First-principles data

1. a-SiO2 with a surface OH coverage of 4.1 per nm², reaction O-H* + HfCl4 → O-HfCl3* + HCl at a full inhibitor layer of tris(dimethylamino)(methyl)silane (bound by SiMe(NMe2)3 + H* → SiC5H15N2* + C2H7N; 1.4 per nm²), less one molecule per cell,, at a gas pressure of 10 Pa, in a 1.45 nm² simulation cell: transition-state theory on r2SCAN+rVV10 (remark: not checked against measurements; one patch of a glass that a learned potential made; the slab has a lower form; with estimated vibrations) log10(k_des/s⁻¹) of the gaseous product at 250 °C 11.4, base-10 logarithm of the reactive sticking coefficient, 250 °C 0.0